Task: estimate the PBEsol result for beryllium- and titanium-codoped wurtzite GaN, with 12.5% and 12.5% of cation sites occupied, respectively (stress-free, one quasi-random Ga36Be6Ti6N48 cell) (remark: not checked against measurements).
Answer: longitudinal bulk acoustic wave velocity along the c axis, open circuit 7.65 km s⁻¹

Q: What does PBEsol give for wurtzite GaN with In on 8.33% of the cation sites ((0001) film at 0% biaxial strain, one quasi-random Ga44In4N48 cell) (remark: not checked against measurements)?
A: The longitudinal bulk acoustic wave velocity along the c axis, open circuit is 7.69 km s⁻¹.

Task: estimate the PBEsol result for wurtzite Al<sub>0.75</sub>Sc<sub>0.25</sub>N:Hf with 6.25% cation-site substitution and 2.08% of cation sites vacant for charge compensation ((0001) film at -1% biaxial strain, one quasi-random Al32Sc12Hf3N48 cell) (remark: not checked against measurements).
Answer: longitudinal bulk acoustic wave velocity along the c axis, open circuit 8.09 km s⁻¹

Task: estimate the r2SCAN result for wurtzite AlN with 8.33% Y on the cation sublattice, the Y atoms occupying only every other basal plane (stress-free, Al44Y4N48 cell).
Answer: longitudinal bulk acoustic wave velocity along the c axis, open circuit 10.25 km s⁻¹

Task: estimate the LDA result for beryllium- and silicon-codoped wurtzite GaN, with 25% and 25% of cation sites occupied, respectively (stress-free, one quasi-random Ga24Be12Si12N48 cell) (remark: not checked against measurements).
Answer: longitudinal bulk acoustic wave velocity along the c axis, open circuit 9.35 km s⁻¹

Q: What does PBEsol give for wz-AlN with a cation-site Er concentration of 41.7% (stress-free, one quasi-random Al28Er20N48 cell)?
A: The longitudinal bulk acoustic wave velocity along the c axis, open circuit is 5.96 km s⁻¹.

Task: estimate the PBEsol result for wurtzite AlN with B on 20.8% of the cation sites (stress-free, one quasi-random Al38B10N48 cell).
Answer: longitudinal bulk acoustic wave velocity along the c axis, open circuit 11.05 km s⁻¹

Task: estimate the LDA result for wurtzite AlN with Li on 2.08% of the cation sites and Si on 4.17% of the cation sites (stress-free, one quasi-random Al45Si2LiN48 cell).
Answer: longitudinal bulk acoustic wave velocity along the c axis, open circuit 10.89 km s⁻¹

Q: What does LDA give for wurtzite-type Al<sub>0.67</sub>Sc<sub>0.33</sub>N doped with titanium on 8.33% of the cation sites and carbon on 8.33% of the anion sites (stress-free, one quasi-random Al28Sc16Ti4C4N44 cell)?
A: The longitudinal bulk acoustic wave velocity along the c axis, open circuit is 8.12 km s⁻¹.

Task: estimate the PBEsol result for wz-GaN with a cation-site B concentration of 8.33% ((0001) film at -1% biaxial strain, one quasi-random Ga44B4N48 cell) (remark: not checked against measurements).
Answer: longitudinal bulk acoustic wave velocity along the c axis, open circuit 8.25 km s⁻¹

Q: What does PBEsol give for wz-Zn<sub>0.67</sub>Mg<sub>0.33</sub>O with a cation-site Ca concentration of 8.33% (stress-free, one quasi-random Zn28Mg16Ca4O48 cell) (remark: not checked against measurements)?
A: The longitudinal bulk acoustic wave velocity along the c axis, open circuit is 6.49 km s⁻¹.

Task: estimate the r2SCAN+rVV10 result for zinc- and zirconium-codoped wurtzite AlN, with 8.33% and 8.33% of cation sites occupied, respectively ((0001) film at -2% biaxial strain, one quasi-random Al40Zn4Zr4N48 cell) (remark: not checked against measurements).
Answer: longitudinal bulk acoustic wave velocity along the c axis, open circuit 10.07 km s⁻¹

Q: What does LDA give for wurtzite AlN with Mg on 8.33% of the cation sites and Ti on 8.33% of the cation sites ((0001) film at -2% biaxial strain, one quasi-random Al40Mg4Ti4N48 cell) (remark: not checked against measurements)?
A: The longitudinal bulk acoustic wave velocity along the c axis, open circuit is 10.50 km s⁻¹.

Q: What does PBEsol give for wurtzite-type GaN doped with beryllium on 2.08% of the cation sites and oxygen on 2.08% of the anion sites (stress-free, one quasi-random Ga47BeN47O cell) (remark: not checked against measurements)?
A: The longitudinal bulk acoustic wave velocity along the c axis, open circuit is 7.97 km s⁻¹.

Q: What does LDA give for wz-Al<sub>0.75</sub>Sc<sub>0.25</sub>N with a cation-site La concentration of 8.33% ((0001) film at +3% biaxial strain, one quasi-random Al32Sc12La4N48 cell) (remark: not checked against measurements)?
A: The longitudinal bulk acoustic wave velocity along the c axis, open circuit is 7.85 km s⁻¹.

Task: estimate the LDA result for wz-AlN with a cation-site Gd concentration of 8.33% ((0001) film at +1% biaxial strain, one quasi-random Al44Gd4N48 cell) (remark: not checked against measurements).
Answer: longitudinal bulk acoustic wave velocity along the c axis, open circuit 9.25 km s⁻¹